DFT results

compound, space group, system, lab value, theory, result
wurtzite zinc selenide, No. 186, "(101̄0) slab, 10.4 Å film", "bulk ZnSe (wurtzite, P63mc): band gap = 2.8 eV (0 K, direct)", HSE06@PBE, theoretical E_gap 2.74 eV
orthorhombic Ga₃PAs₂, No. 25, -, -, GGA-PBEsol, a-axis lattice constant 3.951 angstrom; unit-cell parameter b 11.85 angstrom; c-axis lattice parameter 5.575 angstrom